Calculations on the point defect H_{As} in ordered In0.75Al0.25As (space group #215) (alloy with an ordered atomic arrangement) with DD-RSH-CAM yield a distance from the H atom to its nearest neighbour, Al (charge 0) of 1.61 Å and a displacement of the H atom from the lattice site (charge 0) of 1.08 Å.
Calculations on H2O(ad) + O(ad) → 2 OH(ad) on TaSi2(10-12) (Si termination) with harmonic transition-state theory on optB88-vdW//rev-vdW-DF2 (remark: the same calculation in rev-vdW-DF2 missed its lab check on barriers) yield a log10 of the backward rate constant in s⁻¹ (300 °C, per site at unit coverages) of 9.7.
With ωB97M-V//ωB97X-D3(BJ), we obtain for the gas-phase reaction Si(CH3)3(NHSi(CH3)3) + SiH(OSiH3)3 → SiH(CH3)3 + Si(CH3)3(NHSi(OSiH3)3) (second reactant: a molecular model of a hydride; surface modeled: silica) a Eckart tunneling factor at the highest transition state (100 °C) of 1, a Eckart tunneling factor at the highest transition state (200 °C) of 1, a Eckart tunneling factor at the highest transition state (300 °C) of 1 and a Eckart tunneling factor at the highest transition state (400 °C) of 1.
Calculations on the reaction Ru(CH3)(Cp)* → Ru(Cp)* + CH3* on Ru(0001) with rev-vdW-DF2 (remark: this method missed its lab check; no saddle, as the path falls straight to the products) yield an energy of the proposed path's top above the adsorbed reactant of 0.34 eV.